DFT results

We ran PBE on TaVO₅ [No. 8] (uniaxially strained by +4.5% along [100], zero transverse strain) (remark: doubtful) and found that its electron effective mass is 4.35 mₑ.
We ran r²SCAN on TiTaNb₂Co₈ [No. 160] (+1.5% (0001) biaxial strain) and found that its computed VBM–CBM gap is 0.00 eV.